DFT results

[r²SCAN] Cu substituting for Co at the B20 CoSi(001)/O-terminated α-quartz SiO2(0001) coincidence interface, solute on an Co site 1.7 Å from the interface, one per 1.54 nm², 8:7 cell match, 0° rotation, SiO2 strain 2.9% and 1.8% (remark: not checked against measurements; an idealized interface, with no sites tried inside the SiO2; the partner has distorted; r2SCAN probably overstates its magnetism; the host has moments that may be an artifact; the interface was relaxed in a higher electronic state): segregation energy from a substitutional site in bulk CoSi (negative if bound) = -1.07 eV